Computed values

Formula, Symmetry, System, Theory, Theoretical min. direct gap [eV]
chalcopyrite Ga₀.₅Al₀.₅As, "I4̄2d, #122", -, HSEsol, 2.006
CaWO4, I41/a, +3% uniaxial strain along [001], DD-RSH-CAM, 7.554